Crystal, Symmetry, Method, Clamped-ion permittivity ε_∞ computed with the r2SCAN functional
Ag2HgGeS4, "Pc, monoclinic", r2SCAN, 7.34
Ga2TeS2, "I41md, tetragonal", r2SCAN, 6.01
BeGeP2, "I-42d, tetragonal", r2SCAN, 9.57
ilmenite-type ZnSnO3, R-3, r2SCAN, 4.25
β-NaGaO2, -, r2SCAN, 2.90
NaLi3(NH2)4, I-4, r2SCAN, 2.53
ZnGaPS, "R3m, rhombohedral", r2SCAN, 7.21
HgZn2Te3, Cc, r2SCAN, 9.40